## tetragonal TiHfCN in No. 119
r2SCAN results
volume: 11.0 Å³/atom